Calculated properties

formula & space group & system & method & remark & result \\
\hline
HfZr₂S₅Se & P3m1, no. 156 & - & mBEEF & - & hole mass (harmonic mean over directions) 0.369 m_e \\
Mg₂SiGeAs₄ & I4̄, no. 82 & - & PBEsol & doubtful & mean electron mass 0.11 m_e \\
TiVMoCo & Imm2, no. 44 & - & vdW-DF2 & - & volume 14.5 Å³/atom \\
BaMnNiSbAs & C222₁, no. 20 & - & r²SCAN & - & Poisson's ratio (Hill average) 0.311; longitudinal speed of sound in a polycrystal 3.468 km/s; transverse speed of sound in a polycrystal 1.816 km/s; elastic Debye temperature 210.8 K \\
LaScCu₂Ga₂ & P3̄m1, no. 164 & at 3 GPa & PBEsol & - & density of states within about 0.2 eV of the Fermi level 0.664 states/eV per atom \\
Mg2Al2Te4Se & P-3m1 & +0.5% uniaxial strain along [1-100] & vdW-DF2 & - & lowest optical phonon at the zone centre (negative if imaginary) -38.23 cm⁻¹ \\
ZrRuAl₂ & F4̄3m, no. 216 & - & r²SCAN & - & density 6.441 g/cm³; mean distance to the nearest neighbour 2.742 Å; lattice constant a 6.333 Å; mean distance from the Zr site to its 8 nearest neighbours 2.742 Å \\
AsSeCl & P3m1 & +3% biaxial strain in the (0001) plane & revM11 & - & computed band gap 5.75 eV \\
CdHg₂Zn₂Se₅ & I4̄m2, no. 119 & biaxially strained by +2% in the (001) plane & r²SCAN & - & strain normal to the (001) plane -2.721 % \\
CsSbCl₆ (cesium hexachloroantimonate) & R3̄, no. 148 & biaxially strained by +2.4% in the (0001) plane & RS-DDH & - & computed smallest direct gap 4.947 eV \\
CdHgS2 & C2 & -1.2% biaxial strain in the (010) plane & PBEsol & - & energy relative to the unstrained cell 1.639 meV/atom; mean in-plane stress, positive in tension -0.999 GPa \\
Li₂Ga₂Se₃Te & C2, no. 5 & - & SCAN & doubtful: it includes the strain energy of another functional's geometry & energy of formation -0.92 eV/atom \\